F jump via Si(0)-Si(3+)-O (thick Si(001)/SiO2 interface, model H, entry #22, r(Si-Si) = 2.42 Å, θ(Si-O-Si) = 142°) by HSE -> formation energy with respect to the atom in crystalline silicon -1.73 eV, reaction energy of the hop -0.0639 eV, E_mig 2.63 eV
Si migration along the Si⁰–Si¹⁺–O pathway at the Si(111)/SiO2 interface under -2.0% strain (model A, entry 18, Si–Si distance 2.39 Å, Si–O–Si angle 135°) by HSE06 (VASP, on relaxed structures, arrangements: 3, test path: True) -> formation energy with respect to the atom in crystalline silicon 3.55 eV, E_mig 0.349 eV
elementary sodium diffusion step from O to O past Pb occupying the Si(IV) position in noncrystalline SiO2 (structural model D, site 17, Si-O-Si bridges of 116° and 177°) by PET-MAD (a learned potential) -> formation energy with respect to the atom in crystalline silicon -4.86 eV, reaction energy of the hop 0.333 eV
As atom migrating along Si(0)–Si(II)–O in Si(001)–SiO2 interface model A (entry 32, 2.36 Å Si–Si bond, 142° Si–O–Si angle) strained by -1.2% by HSE -> formation energy with respect to the atom in crystalline silicon 2.67 eV, reaction energy of the hop 0.288 eV, E_mig 0.664 eV
atom of antimony migrating along Si(0)–Si(II)–O at the model A (110) Si–SiO2 interface (entry 66, 2.34 Å Si–Si bond, 151° Si–O–Si angle) by PET-MAD (a learned potential) -> formation energy with respect to the atom in crystalline silicon 4.20 eV, E_mig 1.06 eV
P hopping along Si⁰-Si³⁺-NH(for O) at a Si(110)/SiO2 interface, model C (entry 40: Si-Si 2.34 Å, Si-O-Si 140°) by PET-MAD (a learned potential) -> formation energy with respect to the atom in crystalline silicon 2.88 eV, reaction energy of the hop 0.872 eV
O hopping along Si³⁺-S(for O)-Ge(for Si⁴⁺) at a Si(001)/SiO2 interface, model A (across 2: Si-O-Si 124°) at -3.0% strain by HSE -> formation energy with respect to the atom in crystalline silicon 1.87 eV, E_mig 1.40 eV
Si hopping along Si²⁺-O-Ge(for Si³⁺) at a Si(001)/SiO2 interface, model A (across 20: Si-O-Si 147°) by PET-MAD (a learned potential) -> formation energy with respect to the atom in crystalline silicon 3.06 eV, reaction energy of the hop -2.01 eV
Rb atom moving along O-Si⁴⁺-O around site no. 5 (Si-O-Si bridges of 124° and 117°) at the interface between Si(111) and SiO2 in structural model A under a strain of -2.4% by PET-MAD (a learned potential) -> formation energy with respect to the atom in crystalline silicon -4.68 eV, reaction energy of the hop -1.78 eV
elementary sulfur diffusion step from O to O past Si⁴⁺ at the interface of SiO2 with (001)-oriented silicon (structural model A, site 31, Si-O-Si bridges of 161° and 148°) by PET-MAD (a learned potential) -> formation energy with respect to the atom in crystalline silicon 2.16 eV, E_mig 0.359 eV
Cs diffusion hop along the Al–O–Si⁴⁺ path with Al on one Si⁴⁺ site in a-SiO2 (model A, across 1, ∠Si–O–Si = 119°) by r2SCAN (VASP, relaxed) -> formation energy with respect to the atom in crystalline silicon -11.2 eV, reaction energy of the hop -0.174 eV
phosphorus diffusion via Si⁰–Si²⁺–O in thick SiO2/Si(001) interface model C (entry 30: d(Si–Si) = 2.33 Å, ∠Si–O–Si = 141°) by PET-MAD (a learned potential) -> formation energy with respect to the atom in crystalline silicon 2.90 eV, reaction energy of the hop 0.638 eV
Ga hopping along O-Si⁴⁺-O at a Si(110)/SiO2 interface, model A (around 15: Si-O-Si 134° and 164°) at -1.2% strain by PET-MAD (a learned potential) -> formation energy with respect to the atom in crystalline silicon 3.44 eV, reaction energy of the hop 0.680 eV
Pb atom moving along O-Si⁴⁺-O around site no. 28 (Si-O-Si bridges of 143° and 150°) at the interface between Si(110) and SiO2 in structural model A under a strain of -0.1% by PET-MAD (a learned potential) -> formation energy with respect to the atom in crystalline silicon 1.86 eV, reaction energy of the hop 1.41 eV
As hopping along Ge(for Si³⁺)-O-Si³⁺ at a Si(111)/SiO2 interface, model A (across 15: Si-O-Si 138°) at +0.4% strain by PET-MAD (a learned potential) -> formation energy with respect to the atom in crystalline silicon 3.14 eV, reaction energy of the hop 0.593 eV
silicon migration across the C–O–Si²⁺ bridge (no. 7, carbon in place of another Si²⁺, Si–O–Si = 138°) in model A of the (001) silicon/SiO2 interface strained by -10.0% by HSE06 (VASP, on relaxed structures, arrangements: 3) -> formation energy with respect to the atom in crystalline silicon 1.40 eV, reaction energy of the hop 2.61 eV